Relaxed structures from a DFT study of an O vacancy near the interface of HfSiO4 on Si(001)

They can include metastable forms and reference structures, such as a clean host or a free molecule. Learned potentials proposed many of the starting structures, and made any amorphous part.

A periodic cell (H4Hf19O87Si123, charge +1, net moment 1 μB), relaxed in HSE06:
233
Lattice="10.8885 0 0 0 10.8885 0 -1.2979 0.0441 32.6726" pbc="T T T"
O 9.374 1.423 0.142
O 1.281 4.035 0.06
O 3.671 6.956 0.096
Si 4.859 5.846 0.425
Si 0.353 5.328 0.47
Si 8.244 2.512 0.64
Si 5.742 10.314 0.592
Si 2.341 2.957 0.735
Si 7.518 8.709 0.709
Si 10.419 0.32 0.769
Si 2.702 8.092 0.813
Si 9.424 4.238 1.726
Si 6.598 1.319 1.824
Si 6.513 6.905 1.804
Si 3.901 4.218 1.903
Si 1.126 1.46 2.036
Si 1.184 6.853 2.05
Si 3.978 9.624 1.999
Si 9.235 9.62 2
Si 7.959 5.526 3.09
Si 5.26 2.761 3.164
Si 2.531 0.074 3.284
Si 10.658 2.891 3.288
Si 5.225 8.166 3.347
Si 10.631 8.231 3.28
Si 7.913 0.09 3.362
Si 2.565 5.504 3.379
Si 6.629 4.146 4.516
Si 3.88 1.46 4.604
Si 9.3 1.494 4.635
Si 9.252 6.853 4.584
Si 1.148 9.589 4.61
Si 1.142 4.163 4.683
Si 3.878 6.87 4.729
Si 6.567 9.578 4.679
Si -0.216 0.09 5.947
Si 5.194 0.074 5.987
Si 2.503 2.777 5.994
Si 7.934 2.825 5.975
Si 5.275 5.472 5.964
Si 10.629 5.527 5.974
Si 2.482 8.247 6.011
Si 7.934 8.207 5.995
Si 6.572 1.441 7.314
Si 3.877 4.145 7.319
Si 1.101 6.883 7.33
Si 9.31 9.602 7.301
Si 1.132 1.417 7.351
Si 9.288 4.165 7.354
Si 6.581 6.847 7.365
Si 3.836 9.611 7.366
Si 7.927 0.058 8.649
Si 2.487 5.512 8.647
Si 2.473 0.065 8.731
Si -0.242 2.784 8.696
Si 5.217 2.788 8.679
Si 7.934 5.501 8.735
Si -0.245 8.245 8.68
Si 5.197 8.222 8.702
Si 3.866 1.443 10.04
Si 9.254 1.412 10.031
Si 1.145 4.158 10.023
Si 3.808 6.861 10.047
Si 6.583 9.592 10.037
Si 6.547 4.133 10.074
Si 9.292 6.897 10.053
Si 1.101 9.571 10.067
Si -0.292 0.04 11.379
Si 5.219 0.072 11.382
Si 7.879 2.735 11.419
Si 2.524 2.82 11.381
Si -0.22 5.527 11.367
Si 5.169 5.507 11.406
Si 2.452 8.205 11.432
Si 7.917 8.229 11.422
Si 1.129 1.417 12.62
Si 9.274 4.155 12.651
Si 3.861 9.595 12.711
Si 6.514 1.388 12.844
Si 3.853 4.157 12.822
Si 1.093 6.843 12.82
Si 6.518 6.871 12.758
Si 9.252 9.594 12.802
Si -0.214 2.787 13.911
Si 2.465 0.077 13.986
Si 7.874 5.436 14.025
Si 5.184 8.277 14.132
Si 5.168 2.774 14.228
Si 2.485 5.506 14.193
Si -0.305 8.205 14.157
Si 7.862 10.891 14.21
Si 9.333 1.48 15.279
Si 1.062 4.068 15.397
Si 9.1 6.853 15.422
Si 1.17 9.603 15.376
Si 3.679 1.411 15.495
Si 6.617 4.109 15.544
Si 3.867 6.903 15.532
Si 6.524 9.523 15.68
Si -0.109 0.228 16.583
Si -0.5 5.317 16.565
Si 5.633 5.9 16.685
Si 8.353 2.994 16.764
Si 2.731 8.549 16.803
Si 4.885 10.806 16.82
Si 2.016 2.477 16.862
Si 7.32 7.569 16.862
O 9.363 4.216 17.224
O 0.91 1.304 17.372
O 3.83 9.661 17.518
H 10.007 10.352 17.59
O 0.307 6.18 17.675
O 5.323 0.829 18.116
O 8.162 2.077 18.072
H 5.263 5.536 18.074
O 2.357 3.023 18.347
O 2.042 8.231 18.257
O 7.602 7.554 18.482
Hf 0.545 7.196 19.288
O 3.096 0.661 19.603
Si 4.725 1.016 19.597
O -0.415 0.478 19.805
O 9.852 8.573 19.754
Hf 8.746 1.752 19.929
Hf 1.459 2.121 19.913
Hf 3.142 9.431 19.863
O 9.76 5.906 19.994
O 4.114 7.756 20.035
O -0.194 3.261 20.117
O 5.022 2.464 20.22
O 4.263 5.072 20.227
O 7.422 0.41 20.297
O 1.899 6.314 20.338
Hf 8.193 7.306 20.338
O 1.202 9.266 20.285
O 8.253 3.668 20.426
Si -0.301 9.871 20.459
O 5.122 10.547 20.471
Si 9.653 4.403 20.687
Si 3.478 6.414 20.706
Si 4.161 3.643 20.973
O 2.629 3.181 21.054
O 7.508 8.991 21.261
Si 6.543 10.364 21.415
O 6.973 6.263 21.658
O 1.305 0.973 21.842
O 3.084 9.755 22.049
O -0.708 9.933 22.018
O 9.217 1.685 22.114
O 9.886 4.726 22.264
O 3.62 6.64 22.284
O 9.226 7.359 22.357
O 4.822 3.904 22.464
O 5.643 9.228 22.623
Si 2.576 0.304 22.663
O 6.829 0.532 22.652
O 3.762 1.329 22.916
Si 7.902 1.652 23.127
Hf -0.293 0.435 23.243
Si 9.585 6.014 23.203
Hf 7.261 7.995 23.167
Hf 6.461 5.066 23.293
O 7.144 3.056 23.368
Hf 4.056 8.195 23.383
O 5.666 6.961 23.92
O 8.175 5.858 24.028
O 1.959 7.928 23.962
O 1.73 10.902 24.035
Hf 4.635 2.627 24.125
O -0.033 6.106 24.177
O 8.802 0.986 24.351
O 7.753 9.078 24.683
Si 1.273 6.739 24.857
O -0.367 9.998 24.861
O 5.698 1.255 25.007
O 5.604 4.388 25.154
O 2.396 5.618 25.199
O 3.085 3.084 25.27
O 3.72 9.078 25.367
Hf 1.509 9.395 25.54
Hf 8.747 10.288 25.773
Si 2.563 4.323 26.158
O 0.884 7.618 26.161
Si 5.831 1.053 26.578
O 1.108 4.113 26.876
Si 4.346 9.257 26.874
O 7.349 0.572 26.962
O 9.814 1.079 26.955
O 4.858 10.77 27.03
Hf 5.717 4.394 27.162
O 5.575 8.247 27.215
O 1.149 10.466 27.17
O 5.613 2.472 27.285
O 3.601 4.566 27.416
O 8.949 9.166 27.415
O 7.652 4.632 27.688
Si 0.205 0.651 27.793
O 3.174 9.029 27.937
O 1.193 1.843 28.366
O 5.18 6.103 28.65
Hf 8.387 1.017 28.662
Hf 0.653 3.925 28.71
Si 5.764 7.626 28.722
O 9.6 3.104 28.835
Si 8.671 4.487 28.919
Si 8.454 8.842 28.909
O -0.888 5.494 28.987
O 7.372 7.636 29.014
O -0.587 0.235 29.186
O 3.601 0.683 29.234
O 1.641 5.578 29.533
O 7.868 10.211 29.529
Si 2.343 1.556 29.596
O 5.288 3.761 29.582
Hf 3.715 4.963 29.691
O 7.204 2.029 29.774
O -1.075 8.441 29.802
O 4.943 8.442 29.838
O 2.422 3.18 29.853
Hf 3.366 9.643 29.92
Hf 0.18 6.856 30.185
O 7.793 4.491 30.286
O 1.5 8.575 30.333
Si 6.604 3.357 30.432
O 1.551 0.537 30.607
Hf 0.114 10.047 30.736
O 3.927 5.403 31.57
O -0.778 6.25 31.738
O 3.895 10.277 31.74
O 6.222 3.172 31.977
H 6.662 8.405 32.005
O -1.009 10.539 32.188
H 1.721 2.311 32.289

A periodic cell (H4Hf19O87Si123), relaxed in HSE06:
233
Lattice="10.8885 0 0 0 10.8885 0 -1.2979 0.0441 32.6726" pbc="T T T"
O 9.25 1.433 0.137
O 1.122 3.987 0.094
Si 4.659 5.877 0.333
Si 0.214 5.304 0.48
Si 2.388 8.116 0.451
Si 5.601 10.281 0.502
Si 8.111 2.51 0.622
Si 10.319 0.34 0.728
Si 2.208 2.937 0.75
Si 7.391 8.696 0.669
Si 9.281 4.232 1.719
Si 6.457 1.295 1.765
Si 6.325 6.923 1.754
Si 3.767 9.524 1.813
Si 3.775 4.237 1.86
Si 9.13 9.613 1.937
Si 1.103 6.885 1.978
Si 0.995 1.452 2.053
Si 7.799 5.532 3.041
Si 5.144 2.763 3.109
Si 2.43 0.024 3.205
Si 10.526 8.221 3.224
Si 7.802 0.087 3.301
Si 10.531 2.901 3.281
Si 2.449 5.535 3.33
Si 5.057 8.202 3.273
Si 3.768 1.436 4.534
Si 6.512 4.135 4.482
Si 9.13 6.853 4.525
Si 9.184 1.481 4.604
Si 1.041 4.18 4.642
Si 1.041 9.575 4.567
Si 6.442 9.579 4.612
Si 3.774 6.875 4.691
Si 5.096 0.079 5.941
Si 10.575 0.083 5.908
Si 2.402 2.769 5.936
Si 7.829 2.821 5.943
Si 5.172 5.474 5.927
Si 10.52 5.535 5.931
Si 7.82 8.212 5.939
Si 2.379 8.244 5.98
Si 1.042 1.412 7.31
Si 6.475 1.435 7.286
Si 3.781 4.132 7.277
Si 9.198 4.16 7.318
Si 6.492 6.843 7.326
Si 1.003 6.876 7.3
Si 3.747 9.609 7.327
Si 9.211 9.591 7.259
Si 7.844 0.053 8.619
Si 2.399 5.502 8.614
Si -0.334 8.244 8.65
Si 2.391 0.065 8.697
Si -0.323 2.781 8.663
Si 5.13 2.787 8.651
Si 7.852 5.501 8.702
Si 5.115 8.221 8.668
Si 3.788 1.436 10.016
Si 9.182 1.404 10.003
Si 1.071 4.146 10.001
Si 6.475 4.127 10.046
Si 3.735 6.85 10.015
Si 9.218 6.887 10.029
Si 1.028 9.566 10.037
Si 6.508 9.582 10.013
Si -0.286 5.519 11.347
Si -0.352 0.04 11.358
Si 5.151 0.069 11.361
Si 7.817 2.731 11.397
Si 2.459 2.813 11.369
Si 5.105 5.504 11.383
Si 2.388 8.199 11.406
Si 7.853 8.222 11.403
Si 1.073 1.406 12.615
Si 9.219 4.142 12.64
Si 6.465 6.855 12.744
Si 3.804 9.585 12.695
Si 6.457 1.382 12.824
Si 3.802 4.15 12.808
Si 1.041 6.829 12.798
Si 9.2 9.587 12.78
Si -0.261 2.783 13.913
Si 2.418 0.066 13.985
Si 7.825 5.421 14.022
Si -0.349 8.196 14.135
Si 5.145 8.271 14.116
Si 5.128 2.773 14.222
Si 2.441 5.501 14.183
Si 7.814 10.887 14.189
Si 9.283 1.469 15.273
Si 1.037 4.055 15.402
Si 9.066 6.841 15.405
Si 1.13 9.576 15.371
Si 3.651 1.4 15.49
Si 3.839 6.897 15.52
Si 6.588 4.09 15.563
Si 6.5 9.506 15.667
Si -0.157 0.204 16.562
Si -0.519 5.323 16.558
Si 5.608 5.9 16.684
Si 8.346 2.98 16.796
Si 2.72 8.547 16.802
Si 4.879 10.802 16.809
Si 1.987 2.448 16.869
Si 7.314 7.557 16.876
O 9.341 4.227 17.219
O 0.877 1.274 17.311
O 3.826 9.659 17.504
H 9.964 10.357 17.596
O 0.29 6.199 17.657
O 5.349 0.807 18.108
O 8.225 2.075 18.12
H 5.216 5.542 18.07
O 2.067 8.218 18.266
O 2.34 2.954 18.365
O 7.642 7.537 18.487
Hf 0.596 7.161 19.297
O 3.164 0.639 19.637
Si 4.796 0.99 19.61
O 9.931 8.554 19.778
O -0.304 0.442 19.852
Hf 3.205 9.411 19.892
Hf 8.848 1.723 19.974
Hf 1.538 2.098 20.008
O 9.826 5.875 20.015
O 4.163 7.726 20.047
O 5.103 2.44 20.226
O -0.109 3.245 20.167
O 7.517 0.39 20.317
O 4.357 5.043 20.252
O 1.969 6.245 20.295
O 1.285 9.207 20.342
Hf 8.257 7.284 20.352
O 8.341 3.633 20.486
Si -0.212 9.834 20.516
O 5.215 10.53 20.477
Si 9.733 4.384 20.736
Si 3.535 6.372 20.711
Si 4.27 3.617 21.009
O 2.731 3.169 21.101
O 7.609 8.975 21.27
Si 6.637 10.348 21.443
O 7.078 6.226 21.665
O 1.409 0.94 21.918
O 9.346 1.635 22.145
O 3.187 9.745 22.064
O -0.597 9.889 22.077
O 9.994 4.729 22.303
O 3.642 6.599 22.287
O 9.313 7.351 22.352
O 4.943 3.868 22.494
O 5.755 9.223 22.617
Si 2.688 0.277 22.735
O 6.943 0.524 22.674
O 3.865 1.322 22.946
Si 8.038 1.622 23.161
Si 9.688 6.03 23.225
Hf 7.368 7.987 23.194
Hf -0.162 0.364 23.339
Hf 6.587 5.026 23.329
Hf 4.153 8.176 23.349
O 7.322 3.05 23.402
O 5.761 6.937 23.894
O 2.111 7.956 24.045
O 8.28 5.875 24.054
O 1.874 10.865 24.119
Hf 4.682 2.635 24.189
O 0.065 6.173 24.191
O 8.926 0.939 24.387
O 7.894 9.068 24.696
Si 1.375 6.774 24.895
O 5.76 1.253 25.033
O -0.2 9.986 24.98
O 5.69 4.369 25.17
O 2.462 5.61 25.208
O 3.98 9.152 25.229
O 3.119 3.079 25.312
Hf 1.762 9.388 25.743
Hf 8.896 10.248 25.844
Si 2.601 4.332 26.192
O 1.008 7.627 26.22
Si 5.958 1.054 26.599
Si 4.546 9.248 26.752
O 1.152 4.162 26.92
O 7.467 0.571 26.975
O -1.028 1.081 27.024
O 5.718 8.195 27.126
O 5.031 10.739 27.089
Hf 5.791 4.4 27.213
O 5.721 2.471 27.297
O 1.214 10.525 27.278
O 3.661 4.578 27.427
O 9.057 9.124 27.478
O 3.202 9.045 27.611
O 7.704 4.697 27.752
Si 0.237 0.677 27.893
O 1.169 1.921 28.438
O 5.241 6.126 28.634
Hf 8.443 1.013 28.728
Si 5.864 7.63 28.663
Hf 0.659 4.013 28.761
O 9.623 3.153 28.885
Si 8.719 4.55 29.001
O 7.448 7.633 29.045
Si 8.559 8.827 28.98
O 3.562 0.759 29.131
O -0.836 5.541 29.099
O -0.548 0.231 29.271
O 5.324 3.792 29.527
O 7.907 10.192 29.543
Si 2.341 1.625 29.628
O 1.688 5.639 29.579
Hf 3.732 5.001 29.668
O 4.967 8.521 29.65
Hf 3.397 9.707 29.747
O 7.215 2.027 29.801
O 2.461 3.244 29.887
O -0.994 8.449 29.908
O 1.644 8.684 30.118
O 7.794 4.497 30.339
Si 6.604 3.365 30.425
Hf 0.306 6.933 30.431
O 1.597 0.623 30.674
Hf 0.233 10.045 30.858
O 3.929 5.428 31.552
O 3.879 10.249 31.606
O -0.921 6.18 31.749
O 6.127 3.181 31.945
H 6.529 8.369 31.969
O -1.054 10.669 32.14
H 1.591 2.293 32.307
O 2.084 6.895 32.494

A periodic cell (H4Hf19O87Si123, charge -1, net moment 1 μB), relaxed in HSE06:
233
Lattice="10.8885 0 0 0 10.8885 0 -1.2979 0.0441 32.6726" pbc="T T T"
O 9.25 1.43 0.142
O 1.12 3.986 0.103
Si 4.649 5.875 0.341
Si 0.209 5.301 0.496
Si 2.38 8.111 0.464
Si 5.6 10.282 0.514
Si 8.111 2.507 0.633
Si 10.32 0.338 0.74
Si 7.387 8.694 0.687
Si 2.204 2.937 0.767
Si 9.276 4.23 1.734
Si 6.456 1.295 1.779
Si 6.315 6.922 1.767
Si 3.764 9.523 1.823
Si 3.771 4.238 1.876
Si 1.098 6.882 1.995
Si 9.129 9.613 1.952
Si 0.991 1.451 2.07
Si 5.142 2.763 3.125
Si 7.794 5.53 3.057
Si 2.427 0.022 3.221
Si 10.523 8.221 3.243
Si 7.801 0.088 3.319
Si 10.527 2.9 3.299
Si 2.447 5.536 3.349
Si 5.051 8.201 3.29
Si 6.509 4.135 4.502
Si 9.126 6.853 4.543
Si 3.766 1.434 4.552
Si 9.181 1.482 4.625
Si 1.039 9.575 4.587
Si 6.439 9.579 4.63
Si 1.038 4.179 4.662
Si 3.771 6.876 4.713
Si 10.573 0.084 5.927
Si 5.17 5.474 5.946
Si 10.517 5.536 5.949
Si 5.094 0.08 5.959
Si 2.401 2.768 5.953
Si 7.826 2.822 5.964
Si 2.375 8.245 6.001
Si 7.818 8.211 5.956
Si 1.041 1.413 7.329
Si 6.473 1.436 7.306
Si 3.78 4.131 7.296
Si 9.196 4.162 7.338
Si 6.491 6.843 7.346
Si 0.999 6.877 7.32
Si 3.745 9.61 7.348
Si 9.209 9.592 7.278
Si 7.843 0.053 8.632
Si 2.397 5.502 8.625
Si 2.39 0.068 8.711
Si -0.324 2.783 8.675
Si 5.129 2.789 8.666
Si 7.852 5.503 8.717
Si -0.337 8.246 8.664
Si 5.114 8.222 8.681
Si 3.788 1.438 10.031
Si 9.181 1.406 10.014
Si 1.07 4.147 10.014
Si 3.733 6.851 10.026
Si 9.216 6.891 10.044
Si 1.028 9.566 10.05
Si 6.508 9.582 10.027
Si 6.476 4.129 10.06
Si -0.287 5.521 11.348
Si -0.353 0.042 11.358
Si 5.151 0.07 11.362
Si 7.817 2.732 11.399
Si 2.457 2.816 11.37
Si 5.106 5.508 11.385
Si 2.388 8.2 11.407
Si 7.85 8.224 11.408
Si 1.073 1.407 12.615
Si 9.22 4.144 12.64
Si 6.465 6.858 12.749
Si 3.803 9.586 12.695
Si 6.457 1.383 12.826
Si 3.803 4.151 12.807
Si 1.041 6.831 12.799
Si 9.2 9.591 12.782
Si -0.259 2.786 13.895
Si 2.417 0.068 13.968
Si 7.826 5.423 14.005
Si -0.348 8.201 14.126
Si 5.146 8.278 14.101
Si 5.129 2.773 14.211
Si 2.442 5.503 14.169
Si 7.816 10.891 14.184
Si 9.288 1.477 15.262
Si 1.039 4.053 15.386
Si 9.066 6.842 15.391
Si 1.132 9.586 15.362
Si 3.647 1.4 15.476
Si 6.593 4.091 15.546
Si 3.842 6.903 15.502
Si 6.5 9.503 15.658
Si -0.519 5.319 16.532
Si -0.15 0.217 16.552
Si 5.61 5.902 16.66
Si 1.989 2.453 16.85
Si 8.347 2.987 16.776
Si 2.722 8.549 16.774
Si 4.879 10.803 16.791
Si 7.314 7.554 16.854
O 9.346 4.228 17.213
O 0.879 1.284 17.33
O 3.822 9.662 17.512
O 0.288 6.191 17.646
H 9.969 10.366 17.584
H 5.215 5.544 18.045
O 5.349 0.809 18.096
O 8.219 2.091 18.113
O 2.351 2.964 18.349
O 2.077 8.208 18.25
O 7.641 7.537 18.476
Hf 0.598 7.16 19.27
O 3.165 0.64 19.63
Si 4.797 0.991 19.595
O -0.307 0.448 19.844
O 9.935 8.553 19.768
Hf 3.206 9.405 19.831
Hf 8.846 1.733 19.953
Hf 1.535 2.092 19.965
O 9.824 5.877 20.007
O 4.161 7.726 20.049
O 5.102 2.438 20.221
O -0.113 3.244 20.151
O 7.522 0.394 20.309
O 4.349 5.042 20.25
O 1.962 6.247 20.289
Hf 8.258 7.287 20.328
O 1.292 9.223 20.315
O 8.341 3.637 20.492
Si -0.208 9.837 20.498
O 5.219 10.531 20.462
Si 9.736 4.386 20.725
Si 3.527 6.372 20.705
Si 4.259 3.613 20.998
O 2.723 3.158 21.081
O 7.609 8.976 21.256
Si 6.638 10.35 21.426
O 7.078 6.228 21.657
O 1.405 0.94 21.909
O 9.347 1.636 22.142
O 3.189 9.744 22.052
O -0.591 9.886 22.062
O -0.881 4.732 22.293
O 3.634 6.597 22.283
O 9.31 7.352 22.351
O 4.933 3.866 22.486
O 5.756 9.224 22.606
Si 2.686 0.273 22.717
O 6.941 0.52 22.664
O 3.86 1.321 22.946
Si 8.034 1.62 23.152
Si 9.686 6.028 23.216
Hf 7.365 7.988 23.177
Hf -0.163 0.364 23.32
Hf 6.581 5.031 23.312
Hf 4.144 8.185 23.326
O 7.308 3.044 23.395
O 5.759 6.938 23.878
O 8.279 5.86 24.043
O 2.105 7.954 24.038
O 1.873 10.86 24.105
Hf 4.688 2.632 24.179
O 0.058 6.174 24.193
O 8.92 0.935 24.381
O 7.897 9.059 24.69
Si 1.371 6.775 24.891
O 5.764 1.25 25.031
O -0.201 9.986 24.97
O 5.694 4.371 25.169
O 2.457 5.61 25.208
O 3.978 9.145 25.225
O 3.127 3.083 25.308
Hf 1.76 9.392 25.728
Hf 8.898 10.244 25.834
Si 2.606 4.332 26.191
O 1.007 7.631 26.214
Si 5.96 1.05 26.596
Si 4.542 9.245 26.749
O 1.16 4.16 26.926
O 7.467 0.564 26.975
O -1.026 1.08 27.024
O 5.718 8.195 27.123
O 5.029 10.737 27.082
Hf 5.795 4.396 27.208
O 5.725 2.467 27.295
O 1.224 10.538 27.259
O 3.667 4.58 27.425
O 9.067 9.124 27.475
O 3.203 9.042 27.613
O 7.709 4.691 27.755
Si 0.242 0.677 27.89
O 1.169 1.92 28.443
O 5.248 6.125 28.636
Hf 8.449 1.006 28.727
Si 5.871 7.629 28.66
Hf 0.663 4.015 28.768
O 9.627 3.146 28.888
Si 8.723 4.544 29.006
O 7.456 7.63 29.037
Si 8.574 8.821 28.978
O 3.561 0.758 29.136
O -0.832 5.533 29.108
O -0.539 0.221 29.266
O 5.327 3.787 29.531
O 7.918 10.185 29.543
Si 2.34 1.625 29.635
O 1.693 5.639 29.586
O 4.978 8.521 29.65
Hf 3.738 5 29.674
O 7.217 2.02 29.796
Hf 3.406 9.706 29.757
O 2.464 3.244 29.889
O -0.983 8.442 29.91
O 1.655 8.69 30.128
O 7.796 4.488 30.341
Si 6.606 3.356 30.429
Hf 0.322 6.934 30.465
O 1.595 0.629 30.683
Hf 0.235 10.045 30.868
O 3.925 5.429 31.556
O 3.885 10.249 31.611
O -0.923 6.176 31.76
O 6.13 3.17 31.947
H 6.524 8.369 31.985
O -1.053 10.673 32.145
H 1.588 2.296 32.321
O 2.065 6.885 32.482
